Relaxed structures from a DFT study of Ni on Mo's site beside an adatom of H in free-standing monolayer 2H-MoS2

They can include metastable forms and reference structures, such as a clean host or a free molecule. Learned potentials proposed many of the starting structures, and made any amorphous part.

A slab (HMo35NiS72, charge -1, net moment 4 μB), relaxed in r2SCAN+rVV10:
109
Lattice="19.0338 0 0 -9.5169 16.4837 0 0 0 19" pbc="T T F"
S 3.188 1.839 7.337
S -0.013 1.945 7.294
S -7.835 15.497 7.294
S 6.36 1.83 7.371
S 9.527 1.829 7.397
S 12.697 1.82 7.426
S -1.601 4.609 7.381
S 1.592 4.624 7.353
S 4.765 4.591 7.371
S 7.937 4.582 7.39
S 11.107 4.575 7.406
S 14.274 4.564 7.412
S -3.177 7.331 7.397
S -0.003 7.345 7.383
S 3.174 7.343 7.384
S 6.348 7.335 7.398
S 9.516 7.33 7.406
S 12.686 7.324 7.406
S -4.756 10.065 7.397
S -1.583 10.074 7.393
S 1.588 10.081 7.399
S 4.757 10.08 7.413
S 7.926 10.085 7.427
S 11.091 10.079 7.412
S -6.325 12.791 7.383
S -3.156 12.807 7.383
S 0.008 12.817 7.398
S 3.176 12.822 7.43
S -4.714 15.548 7.353
S -1.569 15.56 7.384
S 1.592 15.562 7.413
S 15.864 1.779 7.457
S 6.339 12.832 7.461
S 9.474 12.847 7.456
S 4.766 15.556 7.46
S 8.039 15.629 7.718
Ni 0.339 0.192 8.7
Mo 4.762 2.748 8.911
Mo 7.931 2.745 8.94
Mo -1.581 2.792 8.936
Mo 1.6 2.78 8.878
Mo 0.002 5.514 8.93
Mo 3.173 5.507 8.927
Mo 6.344 5.494 8.94
Mo -1.586 8.247 8.949
Mo 1.584 8.246 8.946
Mo -3.167 10.985 8.949
Mo -7.889 13.717 8.937
Mo -4.74 13.727 8.93
Mo -1.582 13.731 8.946
Mo -6.307 16.477 8.878
Mo -3.16 16.477 8.927
Mo 11.101 2.745 8.965
Mo 14.275 2.746 8.984
Mo -3.175 5.507 8.955
Mo 9.516 5.493 8.955
Mo 12.689 5.493 8.962
Mo -4.757 8.242 8.957
Mo 4.753 8.239 8.954
Mo 7.928 8.24 8.965
Mo 11.103 8.241 8.962
Mo -6.334 10.98 8.956
Mo -0.002 10.987 8.954
Mo 3.163 10.982 8.971
Mo 6.327 10.974 8.991
Mo 9.516 10.988 8.985
Mo 1.576 13.73 8.971
Mo 4.736 13.723 9.016
Mo -0.004 16.479 8.954
Mo 3.151 16.475 8.991
Mo 7.875 13.68 9.077
Mo 6.268 16.461 9.076
S -0.001 1.804 10.394
S 3.16 1.823 10.439
S -7.952 15.579 10.394
S 6.332 1.829 10.48
S 9.503 1.83 10.508
S 12.677 1.838 10.534
S 15.884 1.864 10.542
S -1.572 4.602 10.5
S 1.59 4.572 10.47
S 4.751 4.568 10.48
S 7.923 4.573 10.5
S 11.098 4.58 10.515
S 14.278 4.589 10.522
S -3.168 7.333 10.511
S 0.002 7.328 10.499
S 3.165 7.317 10.5
S 6.338 7.313 10.508
S 9.516 7.32 10.515
S 12.691 7.326 10.515
S 4.737 10.046 10.529
S -4.75 10.072 10.511
S -1.587 10.072 10.508
S 1.573 10.063 10.515
S 7.931 10.058 10.535
S 11.115 10.069 10.522
S -6.317 12.82 10.5
S -3.169 12.82 10.499
S -0.015 12.813 10.515
S 3.135 12.799 10.543
S 9.557 12.822 10.544
S -4.76 15.573 10.471
S -1.597 15.565 10.5
S 1.552 15.562 10.529
S 6.286 12.755 10.591
S 4.672 15.549 10.591
S 7.838 15.514 10.746
H 7.01 15.036 11.706

A slab (HMo35NiS72, charge -1), relaxed in HSE06:
109
Lattice="18.902 0 0 -9.451 16.3696 0 0 0 19" pbc="T T F"
S 12.588 1.814 7.348
S 15.746 1.822 7.317
S 0.012 1.893 7.329
S -1.576 4.612 7.32
S 14.174 4.561 7.348
S 4.669 15.428 7.319
S 7.818 15.413 7.328
S 3.192 1.788 7.427
S 6.307 1.807 7.41
S 9.444 1.815 7.378
S 4.733 4.545 7.395
S 7.876 4.543 7.386
S 11.023 4.549 7.37
S 1.598 4.57 7.351
S -3.155 7.301 7.365
S 0.002 7.297 7.364
S 3.153 7.285 7.373
S 6.303 7.274 7.383
S 9.454 7.276 7.386
S 12.601 7.284 7.378
S -4.732 10.023 7.397
S -1.587 10.02 7.381
S 1.566 10.009 7.371
S 4.719 9.996 7.372
S 7.881 9.998 7.394
S 11.04 10.004 7.41
S -3.181 12.75 7.42
S -0.02 12.733 7.38
S 3.132 12.719 7.364
S 6.292 12.7 7.35
S 9.498 12.711 7.426
S -1.595 15.456 7.397
S 1.55 15.452 7.365
S -6.335 12.767 7.459
S -4.774 15.472 7.459
S -8.123 15.603 7.775
Ni 18.404 0.288 8.718
Mo -1.568 2.804 8.844
Mo 6.238 16.325 8.844
Mo 7.887 2.728 8.939
Mo 11.031 2.724 8.911
Mo 14.177 2.728 8.876
Mo 1.663 2.777 8.914
Mo -3.148 5.471 8.897
Mo 0 5.471 8.899
Mo 3.147 5.478 8.925
Mo 6.306 5.461 8.933
Mo 9.455 5.454 8.926
Mo 12.607 5.454 8.911
Mo -4.723 8.188 8.928
Mo -1.576 8.195 8.917
Mo 1.575 8.194 8.918
Mo 4.721 8.187 8.926
Mo 7.874 8.178 8.933
Mo 11.032 8.175 8.938
Mo -3.152 10.914 8.947
Mo -0.005 10.916 8.926
Mo 3.143 10.908 8.918
Mo 6.28 10.905 8.924
Mo 7.877 13.541 8.913
Mo -1.577 13.641 8.947
Mo 1.566 13.637 8.917
Mo 4.713 13.634 8.898
Mo -0.002 16.366 8.928
Mo 3.139 16.36 8.897
Mo 4.748 2.737 8.96
Mo -6.289 10.908 8.969
Mo 9.454 10.889 8.959
Mo -4.737 13.648 8.997
Mo -3.14 16.362 8.969
Mo 3.193 0.048 9.062
Mo 11.005 13.58 9.061
S 0.002 1.738 10.293
S 7.947 15.499 10.292
S 12.621 1.815 10.44
S 15.775 1.805 10.384
S 14.189 4.532 10.44
S -1.57 4.554 10.443
S 4.722 15.452 10.442
S 6.329 1.827 10.502
S 9.47 1.818 10.473
S 3.172 1.889 10.529
S 11.039 4.539 10.462
S 1.566 4.57 10.471
S 4.729 4.576 10.483
S 7.885 4.551 10.479
S -3.144 7.271 10.462
S -0.001 7.278 10.458
S 3.144 7.288 10.474
S 6.297 7.278 10.478
S 9.452 7.266 10.479
S 12.612 7.259 10.473
S -4.711 9.986 10.496
S -1.569 9.999 10.479
S 1.572 10.005 10.47
S 4.712 10.003 10.474
S 7.852 9.986 10.482
S 11.033 9.975 10.502
S -3.137 12.724 10.507
S 0.007 12.728 10.479
S 3.148 12.732 10.457
S 6.276 12.728 10.47
S 9.4 12.678 10.529
S -1.552 15.456 10.496
S 1.582 15.457 10.462
S -6.281 12.687 10.558
S -4.676 15.465 10.558
S -7.84 15.439 10.694
H -7.043 14.979 11.683

A slab (HMo35NiS72, charge -1, net moment 2 μB), relaxed in HSE06:
109
Lattice="18.902 0 0 -9.451 16.3696 0 0 0 19" pbc="T T F"
S 3.182 1.84 7.33
S 1.577 4.583 7.338
S -6.263 12.704 7.349
S -7.772 15.423 7.317
S -4.65 15.439 7.327
S -0.009 1.84 7.352
S 6.326 1.821 7.356
S 9.461 1.819 7.382
S 12.592 1.809 7.413
S 15.711 1.786 7.436
S -1.591 4.549 7.367
S 14.168 4.544 7.4
S 4.736 4.567 7.359
S 7.883 4.557 7.375
S 11.026 4.55 7.389
S -3.153 7.274 7.38
S -0.003 7.28 7.374
S 3.152 7.29 7.372
S 6.304 7.292 7.383
S 9.448 7.288 7.388
S 12.597 7.28 7.386
S -4.719 9.994 7.377
S -1.568 9.998 7.375
S 1.579 10.007 7.385
S 4.722 10.013 7.401
S 7.867 10.023 7.409
S 11.013 10.017 7.391
S -3.123 12.715 7.364
S 0.013 12.724 7.383
S 3.154 12.736 7.418
S 6.283 12.747 7.446
S 9.403 12.772 7.436
S -1.546 15.451 7.367
S 1.58 15.452 7.397
S 4.73 15.463 7.453
S 7.995 15.541 7.752
Ni 0.521 0.237 8.756
Mo 4.744 2.737 8.891
Mo 7.88 2.732 8.917
Mo 11.016 2.734 8.942
Mo 1.603 2.777 8.869
Mo 17.256 2.755 8.926
Mo -3.147 5.467 8.933
Mo 0.001 5.456 8.911
Mo 3.149 5.466 8.908
Mo 6.303 5.466 8.918
Mo 9.45 5.465 8.93
Mo 12.594 5.467 8.937
Mo -4.723 8.185 8.929
Mo -1.577 8.184 8.925
Mo 1.573 8.185 8.925
Mo 4.72 8.184 8.933
Mo 7.873 8.192 8.94
Mo 11.026 8.195 8.934
Mo -6.287 10.91 8.924
Mo -3.141 10.906 8.921
Mo -0.001 10.906 8.931
Mo -7.813 13.602 8.899
Mo -4.694 13.632 8.902
Mo -1.564 13.634 8.921
Mo 1.563 13.635 8.95
Mo -6.2 16.362 8.859
Mo -3.121 16.362 8.904
Mo 0 16.366 8.932
Mo 14.151 2.737 8.965
Mo 3.139 10.907 8.95
Mo 6.282 10.903 8.97
Mo 9.448 10.921 8.954
Mo 4.699 13.634 8.996
Mo 7.802 13.601 9.045
Mo 3.118 16.359 8.971
Mo 15.658 0.032 9.06
S 0.004 1.702 10.311
S -7.877 15.488 10.331
S 3.162 1.82 10.413
S -4.694 15.456 10.45
S 6.301 1.819 10.45
S 9.436 1.822 10.478
S 12.569 1.828 10.506
S 15.726 1.882 10.533
S 1.577 4.539 10.454
S 4.724 4.544 10.451
S 7.87 4.55 10.468
S -1.566 4.553 10.478
S 11.018 4.558 10.483
S 14.169 4.575 10.489
S -3.147 7.28 10.479
S -0.001 7.267 10.466
S 3.143 7.265 10.471
S 6.297 7.271 10.478
S 9.452 7.28 10.481
S 12.601 7.286 10.481
S -4.716 10.003 10.474
S -1.576 9.997 10.475
S 1.561 9.989 10.485
S 4.703 9.979 10.499
S 7.879 9.998 10.502
S 11.038 10.01 10.483
S -6.26 12.733 10.467
S -3.139 12.727 10.464
S -0.013 12.72 10.484
S 3.112 12.712 10.514
S 9.491 12.748 10.496
S -1.574 15.454 10.47
S 1.538 15.452 10.502
S 6.238 12.675 10.561
S 4.635 15.454 10.562
S 7.774 15.433 10.683
H 6.991 14.974 11.683

A slab (HMo35NiS72, charge -1), relaxed in HSE06:
109
Lattice="18.902 0 0 -9.451 16.3696 0 0 0 19" pbc="T T F"
S 15.742 1.824 7.726
S -1.576 4.61 7.727
S 4.67 15.429 7.727
S 6.302 1.804 7.822
S 9.44 1.814 7.783
S 12.586 1.815 7.752
S 0.009 1.885 7.75
S 4.731 4.539 7.806
S 7.874 4.543 7.792
S 1.599 4.56 7.765
S 11.021 4.55 7.773
S 14.172 4.563 7.753
S -3.155 7.302 7.769
S 0.004 7.293 7.771
S 3.155 7.281 7.781
S 6.303 7.274 7.791
S 9.453 7.279 7.792
S 12.6 7.287 7.783
S -4.73 10.025 7.805
S -1.585 10.02 7.787
S 1.569 10.007 7.777
S 4.723 9.996 7.781
S 7.885 10.003 7.806
S 11.04 10.01 7.822
S -0.019 12.732 7.787
S 3.137 12.719 7.771
S 6.301 12.705 7.765
S -3.183 12.751 7.835
S 7.823 15.419 7.751
S -1.596 15.453 7.804
S 1.55 15.451 7.769
S 3.189 1.772 7.855
S 9.51 12.722 7.855
S -6.335 12.775 7.885
S -4.78 15.468 7.885
S -8.126 15.604 8.234
Ni 18.399 0.29 9.141
Mo 7.886 2.728 9.346
Mo 11.028 2.725 9.314
Mo 14.173 2.73 9.282
Mo -1.577 2.807 9.257
Mo 1.663 2.774 9.336
Mo -3.149 5.473 9.302
Mo -0.001 5.468 9.308
Mo 3.147 5.475 9.336
Mo 6.305 5.46 9.341
Mo 9.454 5.455 9.331
Mo 12.605 5.456 9.314
Mo -4.723 8.188 9.333
Mo -1.575 8.194 9.322
Mo 1.577 8.192 9.324
Mo 4.722 8.186 9.333
Mo 7.875 8.179 9.341
Mo 11.031 8.176 9.346
Mo -0.002 10.914 9.332
Mo 3.145 10.908 9.324
Mo 6.283 10.906 9.336
Mo 7.88 13.542 9.336
Mo 1.568 13.636 9.322
Mo 4.715 13.636 9.308
Mo 6.231 16.332 9.257
Mo -0.001 16.365 9.333
Mo 3.137 16.36 9.302
Mo 4.747 2.734 9.377
Mo -6.284 10.906 9.382
Mo -3.148 10.912 9.356
Mo 9.456 10.892 9.377
Mo -4.732 13.645 9.421
Mo -1.573 13.64 9.356
Mo -3.136 16.359 9.382
Mo 3.199 0.04 9.504
Mo 11.015 13.579 9.504
S -0.007 1.759 10.718
S 7.924 15.496 10.718
S 12.616 1.817 10.844
S 15.764 1.811 10.795
S 14.186 4.535 10.844
S 6.333 1.827 10.913
S 9.471 1.818 10.878
S 11.038 4.54 10.865
S -1.576 4.559 10.851
S 1.566 4.574 10.885
S 4.73 4.577 10.895
S 7.885 4.551 10.886
S -3.144 7.272 10.867
S -0.001 7.278 10.864
S 3.145 7.288 10.882
S 6.297 7.277 10.886
S 9.452 7.265 10.886
S 12.612 7.259 10.878
S -4.705 9.98 10.905
S -1.564 9.996 10.885
S 1.575 10.004 10.876
S 4.712 10.002 10.882
S 7.852 9.984 10.895
S 11.035 9.972 10.913
S -3.126 12.718 10.921
S 0.012 12.726 10.885
S 3.148 12.731 10.864
S 6.273 12.726 10.884
S -1.545 15.454 10.905
S 1.581 15.457 10.867
S 4.714 15.454 10.851
S 3.175 1.89 10.954
S -6.263 12.664 10.987
S 9.401 12.675 10.955
S -4.648 15.462 10.987
H -8.784 15.988 11.148
S -7.622 15.313 11.274

A slab (HMo35NiS72, charge -1, net moment 2 μB), relaxed in HSE06:
109
Lattice="18.902 0 0 -9.451 16.3696 0 0 0 19" pbc="T T F"
S 15.717 1.842 7.736
S -1.579 4.582 7.745
S 4.65 15.44 7.731
S 7.774 15.424 7.73
S 0.008 1.838 7.769
S 6.304 1.808 7.827
S 9.436 1.82 7.787
S 12.572 1.823 7.759
S 1.592 4.543 7.78
S 4.73 4.54 7.813
S 7.872 4.551 7.797
S 11.015 4.56 7.779
S 14.163 4.569 7.763
S -3.153 7.291 7.777
S 0.003 7.277 7.78
S 3.153 7.272 7.788
S 6.305 7.281 7.795
S 9.451 7.292 7.796
S 12.595 7.296 7.788
S -4.723 10.017 7.809
S -1.579 10.007 7.791
S 1.569 9.997 7.781
S 4.72 9.994 7.785
S 7.892 10.022 7.804
S 11.032 10.03 7.822
S -3.158 12.739 7.832
S -0.015 12.724 7.788
S 3.124 12.715 7.769
S 6.266 12.704 7.758
S -1.584 15.451 7.805
S 1.543 15.451 7.77
S 3.188 1.771 7.865
S -6.285 12.757 7.873
S 9.511 12.783 7.862
S -4.739 15.46 7.879
S -8 15.547 8.208
Ni 18.376 0.241 9.17
Mo 11.019 2.734 9.32
Mo 14.153 2.739 9.295
Mo 1.645 2.756 9.346
Mo 17.292 2.778 9.277
Mo -3.151 5.467 9.312
Mo -0.002 5.454 9.32
Mo 3.146 5.467 9.344
Mo 6.305 5.468 9.347
Mo 9.45 5.466 9.336
Mo 12.596 5.468 9.322
Mo -4.721 8.184 9.338
Mo -1.574 8.184 9.33
Mo 1.576 8.184 9.331
Mo 4.722 8.185 9.338
Mo 7.875 8.197 9.344
Mo 11.027 8.195 9.349
Mo 0.001 10.906 9.336
Mo 3.141 10.906 9.327
Mo 6.286 10.91 9.335
Mo 1.564 13.634 9.325
Mo 4.693 13.633 9.308
Mo 7.81 13.601 9.313
Mo -0.001 16.366 9.336
Mo 3.118 16.363 9.306
Mo 6.196 16.366 9.266
Mo 4.748 2.736 9.383
Mo 7.884 2.735 9.35
Mo -6.281 10.902 9.383
Mo -3.137 10.905 9.359
Mo 9.454 10.926 9.372
Mo -4.697 13.633 9.419
Mo -1.561 13.635 9.358
Mo -3.116 16.357 9.384
Mo 3.248 0.026 9.504
Mo -7.797 13.603 9.486
S -0.009 1.719 10.732
S 7.859 15.486 10.745
S 15.73 1.824 10.82
S 6.336 1.828 10.917
S 9.465 1.822 10.882
S 12.596 1.82 10.853
S -1.582 4.542 10.86
S 14.173 4.546 10.854
S 1.564 4.558 10.892
S 4.732 4.577 10.901
S 7.883 4.559 10.891
S 11.029 4.551 10.872
S -3.144 7.266 10.875
S -0.001 7.267 10.872
S 3.146 7.282 10.888
S 6.3 7.287 10.89
S 9.449 7.28 10.889
S 12.604 7.271 10.883
S -4.7 9.975 10.908
S -1.559 9.987 10.891
S 1.576 9.997 10.881
S 4.713 10.003 10.882
S 7.861 10.011 10.895
S 11.023 9.997 10.914
S -3.104 12.707 10.928
S 0.017 12.719 10.89
S 3.138 12.728 10.869
S 6.255 12.733 10.878
S 9.409 12.754 10.921
S -1.532 15.451 10.91
S 1.574 15.455 10.873
S 4.688 15.458 10.854
S 3.176 1.884 10.957
S -6.224 12.656 10.988
S -4.608 15.45 10.993
H -8.742 15.94 11.096
S -7.557 15.313 11.27

A slab (HMo35NiS72, charge -1, net moment 4 μB), relaxed in HSE06:
109
Lattice="18.902 0 0 -9.451 16.3696 0 0 0 19" pbc="T T F"
S 3.172 1.831 7.348
S -0.02 1.961 7.297
S -7.761 15.37 7.295
S 6.321 1.819 7.384
S 9.464 1.817 7.414
S 12.61 1.808 7.445
S 11.032 4.544 7.423
S 14.176 4.534 7.429
S -1.591 4.59 7.396
S 1.585 4.598 7.368
S 4.736 4.564 7.384
S 7.886 4.552 7.405
S -3.155 7.284 7.413
S 0 7.299 7.398
S 3.154 7.296 7.399
S 6.306 7.287 7.413
S 9.451 7.281 7.422
S 12.6 7.274 7.422
S -4.72 9.995 7.412
S -1.57 10.006 7.408
S 1.578 10.013 7.415
S 4.723 10.011 7.431
S 7.871 10.016 7.444
S 11.015 10.008 7.428
S -6.271 12.696 7.396
S -3.13 12.719 7.398
S 0.01 12.729 7.415
S 3.153 12.733 7.449
S -4.676 15.443 7.366
S -1.555 15.453 7.399
S 1.581 15.455 7.432
S 15.756 1.768 7.479
S 6.287 12.738 7.478
S 9.41 12.76 7.477
S 4.724 15.446 7.479
S 7.955 15.506 7.722
Ni 0.336 0.192 8.693
Mo 3.195 0.002 8.881
Mo 4.733 2.732 8.915
Mo 7.879 2.729 8.947
Mo -1.564 2.787 8.942
Mo 1.6 2.765 8.882
Mo 0.003 5.481 8.936
Mo 3.155 5.473 8.933
Mo 6.303 5.459 8.947
Mo -7.819 13.62 8.94
Mo -4.702 13.632 8.936
Mo -3.134 16.365 8.932
Mo 11.025 2.728 8.974
Mo 14.175 2.731 8.994
Mo -3.154 5.473 8.964
Mo 9.452 5.457 8.963
Mo 12.603 5.457 8.971
Mo -4.723 8.186 8.965
Mo -1.573 8.193 8.957
Mo 1.575 8.192 8.954
Mo 4.722 8.183 8.963
Mo 7.875 8.184 8.973
Mo 11.028 8.185 8.97
Mo -6.287 10.902 8.963
Mo -3.143 10.91 8.956
Mo -0.001 10.912 8.963
Mo 3.14 10.905 8.982
Mo 6.282 10.896 9.002
Mo 9.453 10.911 8.992
Mo -1.569 13.637 8.953
Mo 1.563 13.636 8.982
Mo 4.699 13.626 9.029
Mo -0.004 16.367 8.963
Mo 3.126 16.362 9.003
Mo 7.809 13.575 9.088
Mo 6.21 16.343 9.089
S -0.004 1.815 10.398
S 3.144 1.814 10.436
S -7.878 15.458 10.398
S 6.291 1.818 10.477
S 9.438 1.82 10.508
S 12.589 1.829 10.537
S 15.779 1.86 10.539
S 1.584 4.544 10.467
S 4.721 4.539 10.478
S 7.87 4.543 10.499
S -1.56 4.581 10.499
S 11.022 4.551 10.515
S 14.179 4.561 10.523
S -3.145 7.286 10.511
S 0.004 7.28 10.499
S 3.145 7.267 10.5
S 6.296 7.263 10.508
S 9.452 7.27 10.515
S 12.604 7.277 10.515
S -4.714 10.003 10.511
S -1.575 10.003 10.509
S 1.562 9.993 10.516
S 4.703 9.974 10.531
S 7.879 9.988 10.535
S 11.04 9.999 10.522
S -6.264 12.728 10.498
S -3.145 12.733 10.498
S -0.016 12.725 10.516
S 3.11 12.708 10.547
S 9.501 12.734 10.538
S -4.723 15.469 10.466
S -1.586 15.459 10.5
S 1.538 15.455 10.532
S 6.235 12.66 10.598
S 4.631 15.438 10.599
S 7.775 15.399 10.733
H 6.963 14.928 11.705

A slab (HMo35NiS72, charge -1), relaxed in HSE06:
109
Lattice="18.902 0 0 -9.451 16.3696 0 0 0 19" pbc="T T F"
S 3.154 1.821 7.318
S 6.311 1.813 7.349
S -0.014 1.891 7.33
S 1.574 4.611 7.32
S 4.725 4.56 7.349
S -7.821 15.413 7.33
S -4.671 15.428 7.32
S 9.456 1.814 7.378
S 12.593 1.806 7.41
S 15.708 1.788 7.428
S 7.876 4.548 7.37
S 11.023 4.543 7.386
S 14.167 4.544 7.394
S -1.6 4.569 7.352
S -3.156 7.284 7.373
S -0.004 7.296 7.364
S 3.153 7.3 7.365
S 6.299 7.283 7.378
S 9.445 7.276 7.386
S 12.597 7.273 7.383
S -4.721 9.995 7.373
S -1.569 10.008 7.371
S 1.584 10.019 7.38
S 4.73 10.022 7.396
S 7.86 10.003 7.41
S 11.018 9.997 7.394
S -6.295 12.7 7.352
S -3.135 12.718 7.364
S 0.018 12.733 7.379
S 3.179 12.749 7.419
S 9.402 12.71 7.428
S -1.553 15.451 7.365
S 1.593 15.455 7.396
S 6.333 12.767 7.459
S 4.772 15.471 7.459
S 8.121 15.602 7.778
Ni 0.496 0.287 8.72
Mo 1.566 2.803 8.846
Mo -6.241 16.325 8.845
Mo 4.723 2.727 8.876
Mo 7.869 2.723 8.911
Mo 11.013 2.727 8.938
Mo 17.237 2.776 8.915
Mo -3.149 5.477 8.925
Mo -0.002 5.47 8.899
Mo 3.145 5.47 8.898
Mo 6.292 5.454 8.911
Mo 9.444 5.453 8.926
Mo 12.594 5.46 8.933
Mo -4.724 8.186 8.926
Mo -1.578 8.193 8.918
Mo 1.574 8.194 8.917
Mo 4.721 8.188 8.927
Mo 7.868 8.174 8.938
Mo 11.025 8.177 8.933
Mo -6.283 10.904 8.925
Mo -3.145 10.907 8.918
Mo 0.002 10.915 8.925
Mo 3.149 10.913 8.945
Mo 11.022 13.54 8.915
Mo -4.715 13.634 8.899
Mo -1.568 13.636 8.916
Mo 1.574 13.641 8.945
Mo -3.141 16.359 8.897
Mo 0 16.365 8.927
Mo 14.152 2.737 8.96
Mo 6.286 10.907 8.968
Mo 9.446 10.888 8.96
Mo 4.734 13.647 8.996
Mo 3.138 16.361 8.968
Mo 15.706 0.048 9.063
Mo 7.894 13.579 9.063
S -0.004 1.737 10.295
S -7.949 15.498 10.294
S 3.125 1.805 10.386
S 6.279 1.814 10.44
S 4.711 4.531 10.44
S 1.568 4.553 10.444
S -4.724 15.452 10.444
S 9.429 1.817 10.473
S 12.571 1.826 10.502
S 15.727 1.889 10.53
S 7.861 4.539 10.462
S -1.569 4.57 10.471
S 11.015 4.55 10.479
S 14.17 4.575 10.483
S -3.147 7.287 10.474
S -0.001 7.278 10.457
S 3.142 7.271 10.462
S 6.288 7.258 10.473
S 9.448 7.265 10.479
S 12.603 7.277 10.478
S -4.714 10.002 10.474
S -1.574 10.005 10.469
S 1.566 9.999 10.478
S 4.708 9.985 10.496
S 7.867 9.974 10.502
S 11.047 9.985 10.483
S -6.278 12.727 10.471
S -3.149 12.731 10.457
S -0.009 12.727 10.478
S 3.134 12.723 10.506
S 9.499 12.676 10.53
S -1.584 15.456 10.462
S 1.55 15.455 10.495
S 6.278 12.685 10.558
S 4.673 15.464 10.558
S 7.839 15.439 10.695
H 7.039 14.977 11.682

A slab (HMo35NiS72, charge -2, net moment 1 μB), relaxed in r2SCAN+rVV10:
109
Lattice="19.0338 0 0 -9.5169 16.4837 0 0 0 19" pbc="T T F"
S 12.67 1.826 7.347
S 15.837 1.845 7.311
S 0.007 1.903 7.311
S -1.59 4.639 7.315
S 1.602 4.608 7.342
S 14.27 4.597 7.347
S 6.328 12.792 7.342
S 4.705 15.54 7.315
S 7.873 15.525 7.311
S 3.198 1.782 7.43
S 6.345 1.812 7.409
S 9.506 1.824 7.377
S 4.76 4.568 7.392
S 7.927 4.573 7.385
S 11.097 4.581 7.369
S 0.004 7.348 7.36
S 3.176 7.334 7.37
S 6.346 7.324 7.381
S 9.519 7.331 7.385
S 12.689 7.338 7.377
S -3.174 7.351 7.362
S -4.754 10.087 7.394
S -1.589 10.085 7.378
S 1.581 10.076 7.368
S 4.753 10.065 7.37
S 7.94 10.076 7.392
S 11.119 10.081 7.409
S -6.348 12.842 7.449
S -3.183 12.826 7.417
S -0.012 12.816 7.378
S 3.155 12.805 7.36
S 9.572 12.821 7.429
S -4.779 15.558 7.448
S -1.596 15.556 7.394
S 1.564 15.555 7.362
S -8.112 15.673 7.784
Ni 18.513 0.3 8.72
Mo -1.612 2.82 8.847
Mo 6.268 16.468 8.847
Mo 7.936 2.743 8.944
Mo 11.102 2.743 8.917
Mo 1.648 2.809 8.908
Mo 14.268 2.751 8.883
Mo -3.167 5.513 8.902
Mo 0.001 5.511 8.902
Mo 3.163 5.513 8.929
Mo 6.345 5.496 8.938
Mo 9.518 5.493 8.932
Mo 12.692 5.496 8.917
Mo -4.75 8.243 8.934
Mo 1.588 8.25 8.923
Mo 4.754 8.244 8.931
Mo 7.929 8.24 8.938
Mo 11.109 8.238 8.945
Mo -1.583 8.25 8.923
Mo 0.003 10.987 8.933
Mo 3.166 10.982 8.923
Mo 6.324 10.987 8.929
Mo 1.58 13.728 8.923
Mo 4.745 13.727 8.902
Mo 7.909 13.65 8.908
Mo 0.002 16.475 8.934
Mo 3.158 16.469 8.902
Mo 4.77 2.746 8.964
Mo -6.317 10.979 8.975
Mo -3.161 10.983 8.954
Mo 9.523 10.978 8.964
Mo -4.743 13.727 9.003
Mo -1.575 13.728 8.954
Mo -3.151 16.463 8.975
Mo 3.25 0.007 9.061
Mo 11.133 13.665 9.061
S 0.003 1.742 10.292
S 8.01 15.61 10.292
S 15.867 1.827 10.405
S 6.365 1.833 10.514
S 9.532 1.828 10.486
S 12.701 1.825 10.452
S 3.172 1.882 10.528
S -1.583 4.581 10.453
S 1.571 4.6 10.482
S 4.754 4.599 10.494
S 7.934 4.581 10.491
S 11.113 4.572 10.475
S 14.286 4.57 10.453
S -3.162 7.32 10.478
S 0.001 7.326 10.471
S 3.166 7.335 10.487
S 6.34 7.328 10.49
S 9.516 7.321 10.491
S 12.699 7.313 10.486
S -4.733 10.049 10.512
S -1.57 10.063 10.495
S 1.588 10.071 10.485
S 4.747 10.073 10.487
S 7.911 10.065 10.494
S 11.111 10.053 10.514
S -3.139 12.801 10.526
S 0.017 12.811 10.495
S 3.172 12.819 10.471
S 6.319 12.823 10.482
S 9.473 12.793 10.529
S -1.552 15.557 10.512
S 1.597 15.561 10.477
S 4.758 15.563 10.453
S -6.298 12.761 10.577
S -4.683 15.555 10.577
S -7.868 15.531 10.698
H -7.069 15.068 11.689
